First-principles data

Within HSE06, Al$_{4}$CuRu$_{4}$Nb [#38] is found to have a calculated band gap of 0.00 eV. Within HSE06, BiGaNi$_{2}$Ti$_{2}$ [#122] is found to have a calculated band gap of 0.66 eV. The (001) facet of TaTiO$_{4}$ [#13] (7.5 Å film) was studied in r2SCAN, where its calculated band gap equals 0.00 eV. Sc4IrBi2 [I4/mcm] was studied in HSE06, where its calculated band gap equals 0.00 eV. MoNbTi$_{2}$C$_{4}$ [#166] was studied in PBEsol, where its calculated band gap equals 0.00 eV. Within PBEsol, Hf4CN [I41md] is found to have a calculated band gap of 0.00 eV. Within BLYP, Cu$_{4}$Sr$_{4}$Si$_{3}$Ge$_{5}$ [#8] is found to have a calculated band gap of 0.00 eV. PdSiSe$_{3}$ [#12] was studied in HSE06, where its calculated band gap equals 1.85 eV. Within MVS, Sn$_{2}$Pb$_{3}$Se$_{5}$ [#166] is found to have a calculated band gap of 0.21 eV. Within HSE06, the (0001) facet of CaKBr$_{3}$ [#148] (14.3 Å film) is found to have a calculated band gap of 5.60 eV. The (001) facet of RuYO$_{4}$ [#14] (7.2 Å film) was studied in HISS+SOC (remark: doubtful), where its calculated band gap equals 1.11 eV. Al$_{3}$InP$_{2}$As$_{2}$ [#38] was studied in LDA, where its calculated band gap equals 0.90 eV. Within SOGGA, a slab cut parallel to the (110) plane of GaPtCoMn (about 8 Å thick) is found to have a calculated band gap of 0.00 eV. The (110) facet of TcV [#221] (8.5 Å film) was studied in HSE06, where its calculated band gap equals 0.00 eV. Within HSE06, LaBaAs [#69] is found to have a calculated band gap of 0.00 eV. Sn$_{2}$Pd$_{4}$ScY [#166] was studied in OFR2, where its calculated band gap equals 0.00 eV. Within HISS, a slab cut parallel to the (001) plane of PtIr (about 8 Å thick, with Rh for the outermost Ir) is found to have a calculated band gap of 0.00 eV. Within LDA, NaBC [#194] is found to have a calculated band gap of 0.59 eV. Within HSE03, a slab cut parallel to the (10$\bar{1}$0) plane of CoFe$_{3}$Ta$_{2}$ (about 12 Å thick (on the ordered crystal's own axes), with Mn for the outermost Fe) is found to have a calculated band gap of 0.00 eV. Within HSE06, the (11$\bar{2}$0) facet of ZnPd$_{4}$Sc$_{2}$Y [#166] (11.4 Å film) is found to have a calculated band gap of 0.00 eV. Within HSE06, CdMgCs$_{2}$Sb$_{2}$ [#115] is found to have a calculated band gap of 0.71 eV. CaFeNiSi2 [I-4m2] was studied in HSE06, where its calculated band gap equals 0.00 eV. The (101) facet of Fe$_{4}$NbHf$_{5}$ [#123] (9.2 Å film) was studied in N12, where its calculated band gap equals 0.00 eV. Within HSE06, NbZrCGe [#164] is found to have a calculated band gap of 0.00 eV. RhZrMg [#62] was studied in PBEsol+DMFT, where its calculated band gap equals 0.00 eV. FrCuO2 [Cmcm] was studied in HSE06, where its calculated band gap equals 3.00 eV. Within HSE06, a slab cut parallel to the (100) plane of ZnRuBaP (about 8 Å thick (on the ordered crystal's own axes), with Fe for the outermost Ru) is found to have a calculated band gap of 0.00 eV. PbGe$_{2}$Se$_{2}$Te [#8] was studied in HSE06, where its calculated band gap equals 0.65 eV. Within PBEsol+DMFT, the (101) facet of Sn$_{4}$CuCo [#123] (3.6 Å film) is found to have a calculated band gap of 0.00 eV. The (010) facet of RuMo$_{2}$V$_{3}$ [#65] (19.2 Å film) was studied in HSE06, where its calculated band gap equals 0.00 eV. Within HSE06+D3, Ba5Pb3O8 [I4mm] is found to have a calculated band gap of 2.79 eV. The (100) facet of Pt$_{2}$HfSi$_{2}$ [#139] (3.9 Å film) was studied in r2SCAN, where its calculated band gap equals 0.00 eV.